Calculated properties

Crystal & System & Method & Remark & Result \\
\hline
amorphous HfO2 at an OH density of 6.7 per nm² on which Ru(dmpd)2 has reacted with a surface O-H* to give O-Ru(dmpd)* and Hdmpd & reaction Ru(dmpd)* + H2 → RuH(dmpd)* + H* (with that H on an atom that held the fragment), 1.19 nm² slab cell, gas phase at 10 Pa & transition-state theory on ωB97M-V//r2SCAN+rVV10 & not checked against measurements; one patch of a glass that a learned potential made; the precursor's own reaction is doubtful & log10 of the rate constant of the reaction from the adsorbed state in s⁻¹ (250 °C) 4.5 \\
amorphous SiO2 film surface with an areal OH density of 4.1/nm² & tricarbonyl(trimethylenemethane)ruthenium adsorbed on a full inhibitor layer of octylphosphonic acid (bound by OctPO3H2 + OH* → PC8H18O3* + H2O; 4.1 per nm²), 1.45 nm² slab cell, gas phase at 10 Pa & transition-state theory on rev-vdW-DF2//r2SCAN+rVV10 & not checked against measurements; one patch of a glass that a learned potential made; the slab has a lower form; with estimated vibrations & log10 of the equilibrium fractional coverage by the intact molecule, ignoring reactions (250 °C) -9.7 \\
TiN(111), with a full layer of F in the places of the next N & bis(ethylcyclopentadienyl)ruthenium adsorbed, 0.93 nm² cell & RPBE//r2SCAN+rVV10 & not checked against measurements & molecular adsorption energy (negative if bound) 0.22 eV \\
bare Cu(111) & bis(2,4-dimethylpentadienyl)ruthenium adsorbed on a full inhibitor layer of butanethiol (bound by BuSH → C4H9S* + ½ H2; 6.1 per nm²), 1.48 nm² cell, gas at 10 Pa & transition-state theory on r2SCAN+rVV10 & not checked against measurements; with estimated vibrations & log10 of the equilibrium fractional coverage by the intact molecule, ignoring reactions (250 °C) -11.9 \\
W (110), bare & reaction MoF6 → MoF5* + F* at a full inhibitor layer of butanal (bound by butanal → C4H7O* + ½ H2; 4.0 per nm²), less one molecule per cell,, 1.48 nm² slab cell, gas phase at 10 Pa & transition-state theory on rev-vdW-DF2//r2SCAN+rVV10 & not checked against measurements; the product can fall back, so it assumes a further step that takes 1 s; with estimated vibrations & log10 of the net rate per site in s⁻¹, ignoring competing reactions (250 °C) 0.9; log10 of the net rate per site in s⁻¹, ignoring competing reactions (400 °C) 0.7; log10 of the net rate per site in s⁻¹, ignoring competing reactions (550 °C) 0.6 \\
amorphous Si3N4 film surface with NH2 and NH site densities of 4.3 and 4.3 nm⁻², respectively & bis(1-dimethylamino-2-propoxo)copper adsorbed, A = 2.33 nm² per cell & rev-vdW-DF2//r2SCAN+rVV10 & not checked against measurements; one patch of a glass that a learned potential made; the slab has a lower form & molecular adsorption energy (negative if bound) -1.16 eV \\
Mo (110), bare & reaction [C4H7O]* + MoF6 → F* + [C4H7O]MoF5* at a full inhibitor layer of butanal (bound by butanal → C4H7O* + ½ H2; 5.9 per nm²), 1.54 nm² slab cell, gas phase at 10 Pa & transition-state theory on optB88-vdW//r2SCAN+rVV10 & not checked against measurements; each molecule is taken to wait as the bound ion; from a constrained structure, not a true saddle; other bonds change too; the adsorbed precursor is ionized, so this holds only at about one per cell; the top may be a constrained point on the way into the layer; with estimated vibrations & log10 of the rate constant of the reaction from the adsorbed state in s⁻¹ (400 °C) 1.0 \\
Si(100)-(2×1), with one NH2 and one H on each dimer, and every NH2 on the same side of the row & reaction [C4H9S]* + HfCl4 → Cl* + [C4H9S]HfCl3 at a full inhibitor layer of butanethiol (bound by BuSH + NH2* → C4H9S* + NH3; 3.4 per nm²), less one molecule per cell,, 1.18 nm² cell, gas at 10 Pa & transition-state theory on HSE06-D3(BJ)//r2SCAN+rVV10 & not checked against measurements; an unconfirmed saddle; with estimated vibrations & Arrhenius activation energy of the reaction from the adsorbed state (250 °C) 1.39 eV; log10 of the rate constant of the reaction from the adsorbed state in s⁻¹ (250 °C) -0.3; log10 of the reverse rate constant in s⁻¹ (250 °C) 7.3; log10 of the reaction probability per collision (250 °C) -4.9 \\
Ru (0001), bare & reaction Ir(acac)3 → Ir(acac)2* + acac* (Ir(acac)3 = tris(acetylacetonato)iridium), A = 1.57 nm² per cell & r2SCAN+rVV10 & this method missed its lab check on barriers & transition-state energy (relative to the separated reactants) -3.07 eV \\
clean (110)-oriented NiAl surface & reaction Hf(OtBu)4 → Hf(OtBu)3* + OtBu* (Hf(OtBu)4 = tetrakis(tert-butoxo)hafnium), A = 0.92 nm² per cell & r2SCAN+rVV10 & this method missed its lab check on barriers; crowded by its periodic images; the saddle may be that of another motion & activation barrier (from the adsorbed state) 1.15 eV; transition-state energy (relative to the separated reactants) -0.84 eV \\